Computed values

Crystal, Symmetry, System, Functional, Remark, Result
amorphous In-Ga-Zn-O (In:Ga:Zn = 2:1:1), -, "Zn atom (bonded to 3 O; to 4 O without the defect; 2.38 Å from the defect) at an O vacancy (charge 0; the missing O was bonded to 1 In, 2 Ga and 1 Zn; nearest metals Ga at 1.6 Å, Ga at 1.6 Å, In at 2.2 Å, Zn at 2.4 Å and In at 3.7 Å)", HSE06 on r2SCAN geometries, such values missed their lab check; a learned potential made the glass, C_Q(⁶⁷Zn) 52.3 MHz
SiC, P6₃mc, "6H phase, sheared along [21̄1̄0] on (0001), remaining stresses zero", r2SCAN meta-GGA, this method missed its lab check; the crystal gives way abruptly, ideal shear strength (first maximum of the true stress) 35.0 GPa
zinc-blende CdTe, F4̄3m, Sc_{Cd}, r2SCAN+rVV10 with HSE06 band edges, a further charge may be stable; this method missed its lab check, highest stable charge state 1 e; minimum stable charge q_min 0.00 e
"aqueous oxidation of the Si-H bond of Si-H at a corner of a ten-atom cage cut from silicon and capped with H, as on a (111) face (a cluster model of silicon) by H2O2 with NH3", -, "3 more explicit waters, c(etchant) = 1 mol/L, etchant preassembled, oxidation in multiple steps", ωB97M-V/SMD//B3LYP-D4, "this method missed its lab check; probably too high, as this functional overestimates saddles with a long O-O bond", "free energy of activation ΔG_act (25 °C, max. rise from reactants or any prior minimum) 117.9 kJ/mol; log10 of the Eyring rate constant per bond (s⁻¹) at 25 °C and 1 M preassociated etchant -7.9"
the aqueous equilibrium [Mn(C2H4NO2)(H2O)4]⁺ + C2H4NO2⁻ ⇌ [Mn(C2H4NO2)2(H2O)2] + 2 H2O, -, "ligand, in any protonation state: glycinate", ωB97M-V/SMD//B3LYP-D4 with 12 explicit outer waters, this method missed its lab check; the method's mean absolute error on like measurements is 2.5 log units, log10 of the complex formation constant at 25 °C 2.6; Δ_rG° at 25 °C -14.9 kJ/mol
"Ti-substituted Pca2₁ HfO₂, 12.5% of cation sites", -, "(001) thin film, in-plane biaxial strain 0%, one Hf₂₈Ti₄O₆₄ quasirandom supercell, homogeneous ferroelectric switching along the Pbcm path in which O²⁻ penetrates the cation planes", r2SCAN meta-GGA, the same calculation in r2SCAN+rVV10 missed its lab check; real films switch at far lower fields, intrinsic E_c from the steepest slope of the path (forward) 16.1 MV/cm; backward intrinsic coercive field (maximum-slope estimate from the switching path) 16.1 MV/cm
amorphous In-Ga-Zn-O (In:Ga:Zn = 3:2:1), -, "O atom (bonded to 2 In and 1 Ga; 3.70 Å from the defect) at an O vacancy (charge +2; the missing O was bonded to 2 In, 1 Ga and 1 Zn; nearest metals In at 2.3 Å, In at 2.3 Å, Ga at 2.3 Å, Zn at 2.4 Å and Ga at 3.6 Å)", r2SCAN meta-GGA, such values missed their lab check; a learned potential made the glass; includes a lasting rearrangement of the glass, ¹⁷O quadrupolar coupling constant C_Q 3.27 MHz; η (EFG) 0.70
reaction Ru(acac)* → Ru(CH3C(O)CHC(CH2)O)* + H* on Al/Ru-terminated RuAl(110), -, acac: acetylacetonate, optB88-vdW//rev-vdW-DF2, the same calculation in rev-vdW-DF2 missed its lab check, E_a from the adsorbed reactant 0.36 eV
clean p(2×2)-reconstructed Si₀.₅Ge₀.₅(100) surface with asymmetric dimers, -, "C atom (bonded to H and 2 C; C-C 1.37 to 1.43 Å) of intact adsorbed Ru(EtCp)2, coverage 0.82 × 10¹⁴ cm⁻²", PBEsol ΔSCF on r2SCAN+rVV10 geometries, "not checked against measurements; one random arrangement of the alloy; partly dissociated, with a bond stretched by over 18%; less sure, as electrons probably drifted into a level that the hole pulls down", "core-level C 1s binding-energy shift (relative to C bonded to H, 2 C and Ru in gaseous Ru(EtCp)2, 1.43, 1.43 and 2.18 Å from its heavy neighbours) -0.77 eV"
"thermal ALD TiSi₂ from TiI₄ + SiH₄ (in that order) on Si/Ti-terminated C54-TiSi₂(131), a < b < c convention", -, "doses: 10 Pa for 2 s then 100 Pa for 10 s, with 5 s purges", a mean-field microkinetic model on RPBE//rev-vdW-DF2 (worse than guessing on published processes), "this model missed its lab check; some by-products' volatility is assumed; saturation is unsure, as dense layers rebuild the surface; near this end, etching may be this functional's error", upper temperature limit of the ALD window (scanned from 50 to 400 °C) 350 °C
amorphous Hf2Si2O5N2, -, "one H2O molecule, at one cell's bottleneck, in a ring of 3 Hf, 2 Si, 1 N and 4 O atoms, centred 1.84 Å from the nearest atom of the undisturbed glass, closest contact H to O 1.45 Å, at the transition state", r2SCAN+rVV10, "a learned potential made the glass; for the intact gas, which may also react with the glass", QTAIM charge of the molecule -0.04 e; maximum intramolecular bond distance 0.994 Å; largest shift in position of a host atom 0.64 Å; strain energy of the glass network 1.07 eV
β-Si₃N₄, -, "B_{Si}–Ti_{Si} center, charge -1, atom: B with 4 N at 1.56 to 1.67 Å, part of the defect", r2SCAN ΔSCF, "such values missed their lab check, which had only other elements", "B 1s binding energy minus that of boron substituting for silicon in charge state -1 -0.01 eV; initial-state component of the B 1s XPS chemical shift, referenced to boron substituting for silicon in the -1 charge state 0.02 eV; core-hole screening contribution to the B 1s binding-energy shift with respect to substitutional B_Si with charge -1 -0.03 eV"
amorphous In-Ga-Zn-O (In:Ga:Zn = 2:3:1), -, "Ga atom (bonded to 4 O; 2.68 Å from the defect) at interstitial H (charge -1; as H on metal; nearest metals In at 1.8 Å, In at 2.1 Å, Ga at 2.7 Å, Ga at 2.8 Å and In at 3.2 Å)", HSE06 on r2SCAN geometries, such values missed their lab check; a learned potential made the glass; the structure isn't a minimum in HSE06; usually not the lowest form at this charge; includes a lasting rearrangement of the glass, C_Q (e²qQ/h) of ⁷¹Ga -12.5 MHz
aqueous [Sr(SO₄)(OH)(H₂O)₅]⁻ ion, -, "capped trigonal prismatic, singlet, ligand bound by 1 sulfuryl O; ligand, in any protonation state: sulfate", B3LYP-D4/C-PCM with no outer waters, -, length of the O–H bond to the most positive H atom 0.970 Å; zero point energy E_ZP 388.2 kJ/mol; coordination number of strontium 7
InP (F-43m) at a substitutional N doping level of 6.1×10²⁰ cm⁻³ (P-site dopant fraction x = 3.12%), -, "periodically repeated neutral impurity, at the pure host's r2SCAN+rVV10 lattice constants, SOC not included", TASK on r2SCAN geometries, not checked against measurements, shift with doping of the lowest-lying state of the split conduction band minimum (CBM) -0.523 eV; CB-edge spectral weight in the lowest split level 61 %; energy of the second-lowest split conduction-band-edge level in the doped crystal relative to the undoped edge 0.351 eV; spectral weight of the second-lowest level of the split conduction band edge 32 %
oxygen vacancy in amorphous gallium–zinc oxide (Ga:Zn atomic ratio 5:1), -, "174-atom supercell, sample 4", HSE06 (relaxed in HSE06) + transition-state theory with r2SCAN prefactors, a learned potential made the glass; not checked against measurements; corrected for the glass's own relaxation, "log10 of the defect diffusion coefficient in cm²/s at 100 °C, with the Fermi level at the CBM and trapping at charge 0 -38.1"